| Crystal | Case | Functional | Ionization potential (IP) [eV] |
|---|---|---|---|
| ZrCl2 | sheet | HSE06@PBE | 4.70 |
| InGaTe2 | sheet | DFT (r2SCAN) | 5.59 |